First-principles data

According to r2SCAN+rVV10, the interface between Pb(111) and Pt2Si(101) has an ideal work of separation (W_sep) of 1.76 J/m², a Wad (capped at 2γ_metal) of 0.93 J/m², an equilibrium wetting angle θeq of 0 deg and an interlayer distance at the interface of 2.18 Å. At the r2SCAN+rVV10 level, Cs2TeCl6(110)/InGaAs2(100) [zincblende (110)] shows a separation work of 0.55 J/m², a minimum interfacial distance of 2.26 Å and an interface dipole of -0.82 eV.